First-principles data

r2SCAN meta-GGA run on Sc2RhGe3 (Cm, #8) finished: V/N = 17.5 Å^3/atom